Computed values

## Pb8In15SbO40 in Cm
r2SCAN results
mass per unit volume: 7.12 g/cm^3
E_hull (compound itself excluded from the hull): 66 meV atom⁻¹
E_coh per atom: 4.17 eV/atom
density of states at the Fermi level: 0.07 per eV per atom

## Sc7ZrB16 in P6/mmm
r2SCAN results
mass per unit volume: 3.97 g/cm^3
E_hull (compound itself excluded from the hull): 2 meV atom⁻¹
E_coh per atom: 6.45 eV/atom
density of states at the Fermi level: 0.27 per eV per atom

## SmPt3Cu2 in P6/mmm
r2SCAN results
mass per unit volume: 14.13 g/cm^3
E_hull (compound itself excluded from the hull): 5 meV atom⁻¹
density of states at the Fermi level: 0.47 per eV per atom

## orthorhombic BiCdNa in Pnma
r2SCAN+rVV10 results
mass per unit volume: 6.78 g/cm^3
E_hull (compound itself excluded from the hull): 14 meV atom⁻¹
E_coh per atom: 1.99 eV/atom
density of states at the Fermi level: 0.03 per eV per atom

## CsCuF4 in I4/mcm
r2SCAN+U results
mass per unit volume: 3.85 g/cm^3
E_hull (compound itself excluded from the hull): 59 meV atom⁻¹

## alpha-Sn₂Pd
r2SCAN results
mass per unit volume: 8.72 g/cm^3
E_hull (compound itself excluded from the hull): 7 meV atom⁻¹
E_coh per atom: 3.87 eV/atom
density of states at the Fermi level: 0.34 per eV per atom

## BaSr3O4 in Pm-3m
r2SCAN results
mass per unit volume: 5.26 g/cm^3
E_hull (compound itself excluded from the hull): 43 meV atom⁻¹
E_coh per atom: 5.22 eV/atom

## trigonal Pd₂AgSe₃ in P3̄m1
r2SCAN+rVV10 results
mass per unit volume: 7.70 g/cm^3
E_hull (compound itself excluded from the hull): 5 meV atom⁻¹
E_coh per atom: 3.67 eV/atom

## trigonal ordered RbSe₀.₅S₀.₅ in P31m
r2SCAN+rVV10 results
mass per unit volume: 3.26 g/cm^3
E_hull (compound itself excluded from the hull): 14 meV atom⁻¹
E_coh per atom: 2.96 eV/atom

## Ta8Sn in C2/m
r2SCAN results
mass per unit volume: 15.73 g/cm^3
E_hull (compound itself excluded from the hull): 66 meV atom⁻¹
E_coh per atom: 7.44 eV/atom
density of states at the Fermi level: 0.83 per eV per atom

## cubic IrCoV₆ in Pm3̄
r2SCAN results
mass per unit volume: 8.93 g/cm^3
E_hull (compound itself excluded from the hull): 13 meV atom⁻¹
E_coh per atom: 5.33 eV/atom
density of states at the Fermi level: 0.56 per eV per atom

## tetragonal Zn₂AgBO₄ in I4̄2m
r2SCAN+rVV10 results
mass per unit volume: 6.31 g/cm^3
E_hull (compound itself excluded from the hull): 35 meV atom⁻¹
E_coh per atom: 4.67 eV/atom

## Fe2Al3 in I4/mmm
PBEsol results
mass per unit volume: 5.29 g/cm^3
E_hull (compound itself excluded from the hull): 5 meV atom⁻¹
density of states at the Fermi level: 0.84 per eV per atom

## orthorhombic calcium dichloride in Pnnm
r2SCAN results
mass per unit volume: 2.19 g/cm^3
E_hull (compound itself excluded from the hull): -252 meV atom⁻¹
E_coh per atom: 4.30 eV/atom
experimental value: density 2.1 g/cm³ (298 K), cohesive energy 4.23 eV per atom

## hexagonal CuYSi in P6₃/mmc
r2SCAN results
mass per unit volume: 5.37 g/cm^3
E_hull (compound itself excluded from the hull): -66 meV atom⁻¹
E_coh per atom: 4.96 eV/atom
density of states at the Fermi level: 0.41 per eV per atom

## orthorhombic W₃V₃B₈ in Pmm2
r2SCAN results
mass per unit volume: 10.33 g/cm^3
E_hull (compound itself excluded from the hull): 22 meV atom⁻¹
E_coh per atom: 6.87 eV/atom
density of states at the Fermi level: 0.32 per eV per atom

## tetragonal Zn₉Au₂Na in I4₁/amd
r2SCAN results
mass per unit volume: 8.47 g/cm^3
E_hull (compound itself excluded from the hull): 24 meV atom⁻¹
E_coh per atom: 1.91 eV/atom
density of states at the Fermi level: 0.29 per eV per atom

## rhombohedral Al₃Co₁₄Pr₂ in R3̄m
r2SCAN results
mass per unit volume: 7.67 g/cm^3
E_hull (compound itself excluded from the hull): 123 meV atom⁻¹
density of states at the Fermi level: 0.98 per eV per atom

## tetragonal Ga₂Co₃ in P4/mmm
r2SCAN results
mass per unit volume: 9.06 g/cm^3
E_hull (compound itself excluded from the hull): 19 meV atom⁻¹
E_coh per atom: 4.10 eV/atom
density of states at the Fermi level: 0.52 per eV per atom

## tetragonal InZn₂AgTe₄ in I4̄
r2SCAN+rVV10 results
mass per unit volume: 5.86 g/cm^3
E_hull (compound itself excluded from the hull): 7 meV atom⁻¹
E_coh per atom: 2.82 eV/atom

## tetragonal ordered ZnGe₀.₅Si₀.₅P₂ in I4̄
r2SCAN results
mass per unit volume: 3.80 g/cm^3
E_hull (compound itself excluded from the hull): 0 meV atom⁻¹
E_coh per atom: 3.48 eV/atom

## BaMn2O3 in Immm
r2SCAN results
mass per unit volume: 5.85 g/cm^3
E_hull (compound itself excluded from the hull): 18 meV atom⁻¹
E_coh per atom: 5.08 eV/atom

## rhombohedral Pt₂RhLa in R3̄m
r2SCAN results
mass per unit volume: 13.91 g/cm^3
E_hull (compound itself excluded from the hull): 16 meV atom⁻¹
E_coh per atom: 6.07 eV/atom
density of states at the Fermi level: 0.66 per eV per atom

## rhombohedral ordered Ba₀.₅Ca₀.₅O in R3̄m
r2SCAN results
mass per unit volume: 5.03 g/cm^3
E_hull (compound itself excluded from the hull): 100 meV atom⁻¹
E_coh per atom: 5.34 eV/atom

## ScNiB2 in Pnma
r2SCAN results
mass per unit volume: 5.06 g/cm^3
E_hull (compound itself excluded from the hull): 95 meV atom⁻¹
E_coh per atom: 5.90 eV/atom
density of states at the Fermi level: 0.44 per eV per atom

## cubic copper(I) tetracyanoborate (CuBC₄N₄) in F4̄3m
r2SCAN results
mass per unit volume: 0.94 g/cm^3
E_coh per atom: 5.74 eV/atom
experimental value: CuBC4N4 (P-43m): density 1.94 g/cm³ (experimental density, not X-ray)

## triclinic Nb₂₄InLa₇O₇₂ in P1, nonmagnetic calculation
r2SCAN results
mass per unit volume: 5.12 g/cm^3
E_coh per atom: 6.79 eV/atom

## trigonal Nb₂LiCS₂ in P3m1, nonmagnetic calculation
r2SCAN results
mass per unit volume: 4.91 g/cm^3
E_coh per atom: 5.82 eV/atom
density of states at the Fermi level: 0.223 per eV per atom

## Rh2VSn in I4/mmm
r2SCAN results
mass per unit volume: 10.23 g/cm^3
E_hull (compound itself excluded from the hull): -24 meV atom⁻¹
E_coh per atom: 5.19 eV/atom
density of states at the Fermi level: 0.37 per eV per atom

## BiInS in C2/m
r2SCAN+rVV10 results
mass per unit volume: 6.57 g/cm^3
E_hull (compound itself excluded from the hull): 49 meV atom⁻¹
E_coh per atom: 3.17 eV/atom

## MgCd3S4 in P-43m
r2SCAN+rVV10 results
mass per unit volume: 4.18 g/cm^3
E_hull (compound itself excluded from the hull): 17 meV atom⁻¹
E_coh per atom: 3.25 eV/atom

## monoclinic potassium diuranate (K₂U₂O₇) in P2₁/c
r2SCAN results
mass per unit volume: 6.00 g/cm^3
E_hull (compound itself excluded from the hull): -72 meV atom⁻¹
E_coh per atom: 6.03 eV/atom